Calculated properties

formula & symmetry & theory & remark & result \\
\hline
VOF2 & P3121 & DFT-PBE & - & volume 14 Å³/atom \\
Yb₃PbB & Pm-3m & DFT-r2SCAN & - & volume 25 Å³/atom \\
Ir₃Si & I4/mcm & DFT-r2SCAN & - & Young's modulus 326 GPa \\
Co₃PdF₁₂ & C2/c & a study of an altermagnet's splitting in HSE06 (with r2SCAN+U's k-mesh correction) & from a coarse k-mesh & mean altermagnetic splitting in HSE06 0.188 eV \\
EuAl₃ & Pm-3m & DFT-r2SCAN & - & volume 20 Å³/atom \\
A15 V₃Au & - & DFT-PBE & - & magnetic moment 0.2 μB/atom \\
RbKO & P4/nmm & DFT-r2SCAN & - & formation energy -1.1 eV/atom \\
LaRe2P2 & I4/mmm & DFT-PBE & - & magnetic moment 0.0 μB/atom \\
orthorhombic calcium ferrate(IV) & - & DFT-r2SCAN & - & formation energy -2.3 eV/atom \\
Na2Cu6S5 & I-4m2 & DFT-r2SCAN & - & theoretical band gap 0.0 eV \\
LuZr₂N₂ & R-3m & DFT-r2SCAN & - & volume 15 Å³/atom \\
YbAuPb & F-43m & DFT-PBE & - & density 11.49 g/cm³; energy above competing phases 42 meV/atom; cohesive energy 3.13 eV/atom; states at Fermi level 1.62 per eV per atom \\